{"formula": "Zr_Co at the CoSi2(001)/Si(001) interface with 0.5 ML Co", "case": "1.69·10¹⁴ at./cm²", "xc": "HSE06", "remark": "another sort of site lies lower; the contact is strongly strained; a lone dopant may differ; an idealized interface; the same calculation in r2SCAN failed its lab check", "segregation energy (from the interior of CoSi2) [eV]": -2.05}